DFT results

Formula, Case, Method, Remark, "Segregation energy from its most stable site in bulk Ru, mean per solute atom (negative if bound) [eV]"
70° asymmetric grain boundary (10 -6 -4 1)/(8 -6 -2 -9) containing O solute atoms in close-packed hexagonal Ru, "lowest-lying configuration found, 3.97 solute atoms nm⁻²", RPBE, not checked against measurements; the solute changed the boundary's structure; a lower structure may exist, -2.62